Calculated properties

## SO₂ adsorbed on the hydroxylated monoclinic ZrO₂ (-111) surface (4.5 bridging OH/nm²), coverage 0.75 per nm², intact
ωB97M-V//r2SCAN+rVV10 results
remark: not checked against measurements; a bond of the surface opens
electronic adsorption energy ΔE_ads, exothermic negative: -1.94 eV

## O-precovered Mo(110) (11.4 O per nm²) with adsorbed CO, 1.75 nm² cell
optB88-vdW//rev-vdW-DF2 results
remark: the same calculation in rev-vdW-DF2 missed its lab check on clean surfaces; the layer rearranges into a higher form than its reference, and a lower one may exist; the layer has a lower arrangement that the search missed
adsorbate binding energy (negative = attractive): -1.13 eV

## CH₂CHI adsorbed on the Pt (111) facet
RPBE//rev-vdW-DF2 results
remark: the same calculation in rev-vdW-DF2 missed its lab check
adsorbate binding energy (negative = attractive): -0.87 eV
formation energy E_f with respect to gaseous CH₄, HI and H₂: 2.18 eV

## MoF₄ on the Mo/Si-terminated (110) surface of tetragonal MoSi₂
rev-vdW-DF2 results
remark: this method missed its lab check
adsorbate binding energy (negative = attractive): -4.05 eV
formation energy relative to Mo(s), HF(g) and H₂(g): -3.68 eV

## MeOH adsorbed on fluorinated monoclinic HfO2(001), with 7.6 bridging F per nm², coverage 0.95 per nm², intact
RPBE-D3//r2SCAN+rVV10 results
remark: not checked against measurements; one of several forms of this termination; the surface is metastable, as it has a lower form
electronic adsorption energy ΔE_ads, exothermic negative: -1.19 eV

## NH3 adsorbed on TiN(111), with a full layer of O in the places of the next N, coverage 1.08 per nm², intact
vdW-DF2 results
remark: not checked against measurements; the slab relaxes otherwise than in r2SCAN+rVV10; an idealized termination
electronic adsorption energy ΔE_ads, exothermic negative: -1.09 eV

## acetic acid adsorbed on α-cristobalite SiO2(101) with 4.9 Si-CH3 per nm², coverage 0.61 per nm², intact
HSE06-D3//r2SCAN+rVV10 results
remark: not checked against measurements
electronic adsorption energy ΔE_ads, exothermic negative: -0.49 eV

## HCOOH on the AlN(0001) surface with 3/4 ML NH₂ and 1/4 ML NH₃ on the top Al atoms, coverage 1.00 per nm², intact
rev-vdW-DF2//r2SCAN+rVV10 results
remark: not checked against measurements; the slab has an unscreened polarization field; at best metastable, as a reacted form is lower in r2SCAN+rVV10
electronic adsorption energy ΔE_ads, exothermic negative: -0.56 eV

## CH₃CCH surface species on an Al₃Ti(110) slab with aluminum termination
rev-vdW-DF2 results
remark: this method missed its lab check
adsorbate binding energy (negative = attractive): -2.07 eV
formation energy (reference species: CH₄(g), H₂(g)): 2.76 eV

## Al(CH₃CH(CH₂)CH₃)2(2,4-pentanedionate) adsorbed on a (111)-oriented Al₃Sc substrate with a mixed Al/Sc terminating layer, acac: acetylacetonate
RPBE//rev-vdW-DF2 results
remark: the same calculation in rev-vdW-DF2 missed its lab check
adsorbate binding energy (negative = attractive): 0.93 eV
E_f (vs. Al(s), CH₄(g), H₂O(g), H₂(g)): 11.85 eV

## SiMe3Cl adsorbed on bare cubic TaN(100), distorted, coverage 0.65 per nm², intact
RPA@PBEsol//r2SCAN+rVV10 results
remark: not checked against measurements; the thin slab distorts; the surface is metastable, as it has a lower form; at best metastable, as a reacted form is lower in r2SCAN+rVV10
electronic adsorption energy ΔE_ads, exothermic negative: -0.59 eV

## Ti(NMe2)4 adsorbed on a free monolayer of WSe2, coverage 0.66 per nm², intact
HSE06-D3//r2SCAN+rVV10 results
remark: not checked against measurements
electronic adsorption energy ΔE_ads, exothermic negative: -1.07 eV

## Si-terminated PtSi(011) slab (axes b < a < c) carrying adsorbed C₂H₆
rev-vdW-DF2 results
remark: this method missed its lab check
adsorbate binding energy (negative = attractive): -0.24 eV
formation energy (reference species: CH₄(g), H₂(g)): 0.48 eV

## Cl₂ adsorbed on H-terminated Si(111), with one H on each top Si atom, coverage 0.87 per nm², intact
rev-vdW-DF2//r2SCAN+rVV10 results
remark: not checked against measurements; at best metastable, as a reacted form is lower in r2SCAN+rVV10
electronic adsorption energy ΔE_ads, exothermic negative: -0.25 eV

## atomic Cl adsorbed on Si-terminated Mo5Si3(110)
RPBE//rev-vdW-DF2 results
remark: the same calculation in rev-vdW-DF2 missed its lab check
adsorbate binding energy (negative = attractive): -3.35 eV
formation energy (reference species: HCl(g), H₂(g)): -1.15 eV

## RuO₄/monoclinic WO₃(001) adsorption system, bare surface, coverage 0.92 per nm², intact
ωB97M-V//r2SCAN+rVV10 results
remark: not checked against measurements
electronic adsorption energy ΔE_ads, exothermic negative: -0.78 eV

## PH₃ on the Ru(0001) surface covered by one monolayer of H occupying fcc threefold hollows, coverage 0.99 per nm², intact
vdW-DF2 results
remark: not checked against measurements
electronic adsorption energy ΔE_ads, exothermic negative: -0.20 eV

## C₆H₆/C54-TiSi₂(111) (Si-terminated, Si precoverage 17.6 nm⁻²), 1.82 nm² cell
r2SCAN+rVV10//rev-vdW-DF2 results
remark: the same calculation in rev-vdW-DF2 missed its lab check on clean surfaces; the layer is metastable
adsorbate binding energy (negative = attractive): -0.46 eV

## Hacac adsorbed on Si-terminated CoSi2(111), Hacac: acetylacetone (enol)
r2SCAN+rVV10//rev-vdW-DF2 results
remark: the same calculation in rev-vdW-DF2 missed its lab check
adsorbate binding energy (negative = attractive): -1.16 eV
formation energy E_f with respect to gaseous CH₄, H₂O and H₂: 4.86 eV

## hexafluoroacetylacetone (enol) adsorbed on amorphous Si2N2O with 1.7 NH2, 3.4 OH and 3.4 NH per nm², coverage 0.85 per nm², intact
HSE06-D3//r2SCAN+rVV10 results
remark: not checked against measurements; one small patch, and a learned potential made the glass; the surface is metastable, as it has a lower form; at best metastable, as a reacted form is lower in r2SCAN+rVV10
electronic adsorption energy ΔE_ads, exothermic negative: -0.78 eV

## trisilylamine adsorbed on bare α-Al2O3(0001), coverage 0.73 per nm², intact
rev-vdW-DF2//r2SCAN+rVV10 results
remark: not checked against measurements; at best metastable, as a reacted form is lower in r2SCAN+rVV10
electronic adsorption energy ΔE_ads, exothermic negative: -1.87 eV

## HBr on fluorinated anatase TiO₂(101), 5.2 terminal + 5.2 bridging F per nm², coverage 0.86 per nm², intact
HSE06-D3//r2SCAN+rVV10 results
remark: not checked against measurements
electronic adsorption energy ΔE_ads, exothermic negative: -0.26 eV

## Ti(OiPr)4 adsorbed on β-Si3N4(0001) with 6.0 OH and 6.0 NH per nm², coverage 0.67 per nm², intact
RPBE-D3//r2SCAN+rVV10 results
remark: not checked against measurements; the surface is metastable, as it has a lower form
electronic adsorption energy ΔE_ads, exothermic negative: -1.19 eV

## WO₂I₂ surface species on an WSi₂(112) slab (tetragonal, Si-terminated)
rev-vdW-DF2 results
remark: this method missed its lab check; the surface itself rearranges; some starts fell apart, so it may be short-lived
adsorbate binding energy (negative = attractive): -3.14 eV
E_f (vs. W(s), HI(g), H₂O(g), H₂(g)): -3.90 eV

## atomic N adsorbed on Si0.5Ge0.5(100)-(2×1), with one H on each dimer atom, coverage 0.82 per nm²
ωB97M-V//r2SCAN+rVV10 results
remark: not checked against measurements; one random arrangement of the alloy; at best metastable, as a reacted form is lower in r2SCAN+rVV10; a bond of the surface opens
electronic adsorption energy ΔE_ads, exothermic negative: -4.03 eV
adsorption energy per half N₂ molecule consumed, free N₂ as reference: 0.98 eV

## Hdmap adsorbed on Cu(111), Hdmap: 1-dimethylamino-2-propanol
optB88-vdW//rev-vdW-DF2 results
remark: the same calculation in rev-vdW-DF2 missed its lab check
adsorbate binding energy (negative = attractive): -0.94 eV
formation energy w.r.t. CH₄(g) + H₂O(g) + NH₃(g) + H₂(g): 3.55 eV

## Cl-precovered Rh(111) (6.0 Cl per nm²) with adsorbed CH₃CH₂OH, 1.01 nm² cell
r2SCAN+rVV10//rev-vdW-DF2 results
remark: the same calculation in rev-vdW-DF2 missed its lab check on clean surfaces; the slab's lower magnetic state isn't used
adsorbate binding energy (negative = attractive): -1.05 eV
coverage-induced change in adsorption energy from the clean surface (positive if weaker): -0.11 eV

## H₂S on OH/H-terminated GaN(10-10), one OH per top Ga and one H per top N, coverage 1.01 per nm², intact
r2SCAN+rVV10 results
remark: not checked against measurements
electronic adsorption energy ΔE_ads, exothermic negative: -0.44 eV

## Ti(OMe)4 adsorbed on a free monolayer of MoS2, coverage 0.72 per nm², intact
RPBE-D3//r2SCAN+rVV10 results
remark: not checked against measurements; counts from the monomer, though the vapour can be largely dimers
electronic adsorption energy ΔE_ads, exothermic negative: -0.63 eV

## Al(C₂H₅)₂Cl adsorbate on γ-phase TiAl(110) with Al termination
optB88-vdW//rev-vdW-DF2 results
remark: the same calculation in rev-vdW-DF2 missed its lab check; some starts fell apart, so it may be short-lived
adsorbate binding energy (negative = attractive): -1.49 eV
E_f (vs. Al(s), CH₄(g), HCl(g), H₂(g)): 0.01 eV

## AlMe3 adsorbed on bare GaSb(110), coverage 0.63 per nm², intact
r2SCAN+rVV10 results
remark: this method missed its lab check; counts from the monomer, though the vapour can be largely dimers
electronic adsorption energy ΔE_ads, exothermic negative: -1.04 eV

## Cl/Ge(100) adatom system (clean substrate, p(2×2) asymmetric-dimer model), coverage 0.78 per nm²
HSE06-D3//r2SCAN+rVV10 results
remark: the same calculation in r2SCAN+rVV10 missed its lab check
electronic adsorption energy ΔE_ads, exothermic negative: -3.37 eV
adsorption energy per half Cl₂ molecule consumed, free Cl₂ as reference: -2.05 eV